{"compound": "Hf5C4O", "space_group": "#166", "method": "r2SCAN+D3(BJ)-ATM", "formation energy [eV/atom]": -1.48}